Crystal, Symmetry, Theory, Calculated VBM–CBM gap [eV]
HgZn15Ga2Al2S16Cl12, P-4, hybrid DFT (HSE06), 3.16
GaW2B2, Pmmn, DFT (r2SCAN), 0.00